First-principles data

Formula	Space group	Functional	Magnetic moment [μ_B/atom]
orthorhombic LuMnPO	Pmc2$_1$	r²SCAN	0.0